r2SCAN gives SnSi3 (Pmmn) (-1.5% uniaxial strain along [010]) a volume of 23.2 A^3/atom.
PBEsol gives InSc₂LuN (P4/mmm) a ρλ figure of merit for basal-plane transport of 20.31 10⁻¹⁶ Ω m², an out-of-plane (c-axis) ρλ product of 20.09 10⁻¹⁶ Ω m², a polycrystalline Poisson's ratio ν (Hill average) of 0.194, an aggregate compressional wave velocity VP of 5.570 km s⁻¹, a vt (polycrystal) of 3.431 km s⁻¹ and a ΘD (elastic) of 429.5 K.
HSE06 gives Zn₂NaKAs₂ (P3̄m1) (lattice parameters set to KNaZn₂P₂ values) a computed energy band gap of 1.51 eV.
r2SCAN gives Al₂CoRu (Fm3̄m) an EPC constant λ of 0.119 and a 300 K electron mean free path of 32.89 nm.
PBEsol gives TaNbGe (Fmmm) a ΔHf of -0.39 eV atom⁻¹.
PBEsol predicts that Bi₂Mg₂LiK (P4mm) has an elastic modulus C33 of 21.59 GPa, an elastic modulus C44 of 2.74 GPa and a polycrystalline Poisson's ratio ν (Hill average) of 0.308.
PET-OMAD-S (machine-learned potential) gives BeMgGe₂As₂P₂ (C2) a volume of 20.7 A^3/atom.
r2SCAN predicts that Cd₃Ca₂SrSe₆ (C2) has a ΔHf of -1.47 eV atom⁻¹.